Computed values

Crystal & System & Method & Remark & Total Bader charge of the atoms originally in the adsorbate [e] & Δφ upon adsorption [eV] \\
\hline
F$_2$ adsorbed on the bare (111) facet of Pd & coverage 0.95 per nm², reacted: split into 2 × F (on Pd), 1 F-F bond opened & r²SCAN+rVV10 & - & -1.27 & 0.44 \\
1,3-dimethylimidazol-2-ylidene adsorbed on TiN(111), with a full layer of O in the places of the next N, and H on one O in three & coverage 1.08 per nm², reacted: C5H9N2 (with H from the surface, unbound) & r²SCAN+rVV10 & an idealized termination & 0.75 & -1.91 \\
Sn(NMe2)4 adsorbed on bare Ta(110) & coverage 0.81 per nm², reacted: split into SnC6H18N3 (on Ta), C2H4N (on Ta) and 2 × H (on Ta), 1 Sn-N and 2 C-H bonds opened & r²SCAN+rVV10 & - & -3.19 & -1.30 \\